Calculated properties

- AuSc4N3 (space group P6_3/mmc): r2SCAN ω_p 3.24 eV, root-mean-square Fermi velocity 4.00 ×10⁵ m/s, interconnect figure of merit ρλ 22.2 ×10⁻¹⁶ Ω m², lowest plasma frequency ω_p 1.80 eV, maximum plasma frequency 3.76 eV, ρ_0λ along the best axis 17.5 ×10⁻¹⁶ Ω m²
- Cs5InBr6 (space group C2/m): r²SCAN+rVV10 NN In–Br separation 3.38 Å, NN Cs–Br separation 3.55 Å
- K3NbO(HF2)F5 (space group C2/c): r2SCAN E_above_hull 16 meV atom⁻¹, cohesive energy E_c 4.56 eV per atom, calculated density 2.88 g/cm^3
- Y2VO5 (space group C2/c): r²SCAN+U principal component of the electric field gradient at the vanadium site 5.17 ×10²¹ V/m², V quadrupolar asymmetry parameter η_Q 0.93, abs(C_Q) for V 6.50 MHz, highest pure quadrupole resonance frequency of vanadium 1.26 MHz
- YMg2Au3 (space group P-3m1): r2SCAN worst-axis ρ_0λ 20.9 ×10⁻¹⁶ Ω m²
- gamma-palladium chloride (space group P2_1/c): r²SCAN+rVV10 4d-projected electron count per Pd site in the occupied bands 8.8, occupied Pd 4d band center relative to the valence band maximum -2.02 eV, 3p-projected electron count per Cl site in the occupied bands 5.3, occupied Cl 3p band center relative to the valence band maximum -3.39 eV
- LiCu3Br4 (space group I-42m): r2SCAN 3d-projected electron count per Cu site in the occupied bands 9.9, occupied Cu 3d band center relative to the valence band maximum -1.08 eV, 4p-projected electron count per Br site in the occupied bands 5.6, occupied Br 4p band center relative to the valence band maximum -4.47 eV
- LaMg2Ga (space group Cmcm): r2SCAN real part of the dielectric constant at a wavelength of 633 nm -8.6, imaginary part of the dielectric function at 633 nm 26
- Sr2Pd3 (space group Immm): r2SCAN mean Sr Bader volume 19.4 Å3, mean Pd Bader volume 26.0 Å3
- PdAu5Zn2 (space group Pbam): r2SCAN ω_p 5.39 eV, root-mean-square Fermi velocity 7.38 ×10⁵ m/s, interconnect figure of merit ρλ 13.4 ×10⁻¹⁶ Ω m², lowest plasma frequency ω_p 5.06 eV, maximum plasma frequency 5.80 eV, ρ_0λ along the best axis 12.0 ×10⁻¹⁶ Ω m²
- C5H6N2NiO6 (space group P-1): r²SCAN+U+rVV10 E_above_hull 140 meV atom⁻¹, calculated density 2.24 g/cm^3
- Mg3In4Ga (space group I4/mmm): r2SCAN (remark: metallic, and in good metals electrons carry most of the heat) bulk modulus divided by modulus of rigidity 3.73, longitudinal acoustic velocity 3.39 km s⁻¹, speed of sound (transverse waves) 1.51 km s⁻¹, Debye-averaged speed of sound 1.70 km s⁻¹, Debye characteristic temperature 179 K, κ_min 0.45 W/(m·K)
- Ca2Rh4Ge3Sb (space group P-4m2): r2SCAN mean net atomic charge of Ca from Bader analysis 1.44 e, mean net atomic charge of Rh from Bader analysis -0.82 e, mean net atomic charge of Ge from Bader analysis 0.05 e, mean net atomic charge of Sb from Bader analysis 0.23 e
- RbAgFe2Cl8 (space group C2/m): r²SCAN+U+rVV10 shifted to the HSE06 gap calculated onset energy in excess of the band gap E_g 0.00 eV, energy at which direct absorption first reaches 10 per micrometre 2.80 eV, absorption coefficient at 589 nm from direct transitions 0.00 per μm, photovoltaic efficiency limit of a 0.5 μm film from direct optical transitions 8.4 %
- ScTiTa2C4 (space group P2/m): r2SCAN 3d-projected electron count per Sc site in the occupied bands 1.9, 3d-projected electron count per Ti site in the occupied bands 2.7, E_F-referenced center of mass of the occupied Ti 3d partial DOS -3.42 eV, 5d-projected electron count per Ta site in the occupied bands 3.6, 2p-projected electron count per C site in the occupied bands 3.4, E_F-referenced center of mass of the occupied C 2p partial DOS -3.70 eV
- SiBPN4 (space group R3): r²SCAN shifted to the HSE06 gap real part of the refractive index at 589 nm with the electric field perpendicular to c 1.87, refractive index n_c at 589 nm 1.88
- AgIn2AsS2 (space group I-4m2): r²SCAN+rVV10 density-of-states mass of conduction electrons 0.061 m₀, effective density of states at the conduction band edge at 300 K 3.8e+17 cm⁻³, gap to the next-higher conduction band 2.14 eV, effective mass of a hole (m*_h) 0.64 m₀, DOS effective mass m*_DOS (holes) 1.4 m₀, N_v at 300 K 4e+19 cm⁻³
- Sr2IrPtAl4 (space group Amm2): r2SCAN reflectance at a wavelength of 450 nm 37 %, reflectance at a wavelength of 550 nm 49 %, reflectance at a wavelength of 633 nm 59 %, reflectance at a wavelength of 650 nm 60 %
- CuMnInSe3 (space group Cm): r²SCAN+rVV10 principal component of the electric field gradient at the copper site 1.92 ×10²¹ V/m², Cu quadrupolar asymmetry parameter η_Q 0.86, abs(C_Q) for Cu 10.2 MHz, highest pure quadrupole resonance frequency of copper 5.69 MHz, principal component of the electric field gradient at the manganese site 1.21 ×10²¹ V/m², Mn quadrupolar asymmetry parameter η_Q 0.80
- Cu4SnP10 (space group R3m): r²SCAN shifted to the HSE06 gap calculated onset energy in excess of the band gap E_g 0.65 eV, energy at which direct absorption first reaches 10 per micrometre 1.91 eV, absorption coefficient at 589 nm from direct transitions 19 per μm, photovoltaic efficiency limit of a 0.5 μm film from direct optical transitions 15.9 %
- Ti2Te3 (space group C2/m): r2SCAN absolute local spin moment on Ti including SOC 0.91 μB, total spin mag. moment incl. SO coupling 1.98 μB per formula unit
- SrBiBS4 (space group P2_1/m): r²SCAN shifted to the HSE06 gap calculated onset energy in excess of the band gap E_g 0.19 eV, energy at which direct absorption first reaches 10 per micrometre 2.98 eV, absorption coefficient at 589 nm from direct transitions 0.00 per μm, photovoltaic efficiency limit of a 0.5 μm film from direct optical transitions 9.4 %
- CsBBr3 (space group Pnnm): r²SCAN+rVV10 abs(C_Q) for B 2.30 MHz, highest pure quadrupole resonance frequency of boron 1.15 MHz
- Co5ZnGa4 (space group P4/mmm): r2SCAN total magnetic moment per atom 0.00 μ_B/atom